{"formula": "monoclinic Ni5Pt7", "sg": "C2/m", "xc": "r2SCAN", "Ni 3d electron count per atom (filled states)": 8.7, "barycentre of the filled part of the Ni 3d band referenced to the Fermi energy [eV]": -2.15, "Pt 5d electron count per atom (filled states)": 9.0, "barycentre of the filled part of the Pt 5d band referenced to the Fermi energy [eV]": -3.61}
{"formula": "double perovskite Eu2NiMnO6", "xc": "r2SCAN+U", "effective hole mass along a direction tilted 9° from the normal to the a–b plane [m_0]": 1.3, "m_h* (9° from a) [m_0]": 2.0, "b-axis hole mass m_h,b [m_0]": 2.0}
{"formula": "trigonal CsFeIrO6", "sg": "P312", "xc": "r2SCAN+U", "nearest-neighbour Ir–O distance [Å]": 1.87, "nearest-neighbour Fe–O distance [Å]": 1.99, "nearest-neighbour Cs–O distance [Å]": 3.06}
{"formula": "triclinic KZn2(HPO4)(PO4)", "sg": "P-1", "xc": "r2SCAN", "average QTAIM atomic volume of K [Å^3]": 20.4, "average QTAIM atomic volume of Zn [Å^3]": 11.0, "average QTAIM atomic volume of H [Å^3]": 1.4, "average QTAIM atomic volume of P [Å^3]": 2.8, "average QTAIM atomic volume of O [Å^3]": 17.2}
{"formula": "trigonal HoAlTeO6", "sg": "P-31c", "xc": "r2SCAN shifted to the HSE06 gap", "remark": "4f levels left out", "direct absorption onset at α = 1 μm⁻¹ [eV]": 5.90, "theoretical absorption onset relative to the band gap [eV]": 0.31, "direct absorption onset at α = 10 μm⁻¹ [eV]": 6.19, "589 nm absorption coefficient due to k-conserving transitions [per μm]": 0.00, "ideal solar cell efficiency for a 0.5 μm thick absorber with direct absorption only [%]": 0.0}
{"formula": "rhombohedral Cs3Ac3PaS8", "sg": "R-3m", "xc": "r2SCAN+rVV10 shifted to the HSE06 gap", "theoretical absorption onset relative to the band gap [eV]": 0.65, "direct absorption onset at α = 10 μm⁻¹ [eV]": 4.75, "589 nm absorption coefficient due to k-conserving transitions [per μm]": 0.23, "ideal solar cell efficiency for a 0.5 μm thick absorber with direct absorption only [%]": 9.3}
{"formula": "tetragonal SrMg2Au4", "sg": "I4/mmm", "xc": "r2SCAN", "DOS(E_F) [per eV per atom]": 0.22}
{"formula": "cubic CuZr4S8", "sg": "F-43m", "xc": "r2SCAN", "reflectance at 450 nm [%]": 30, "reflectance at 550 nm [%]": 36, "reflectance at 633 nm [%]": 38, "reflectance at 650 nm [%]": 36}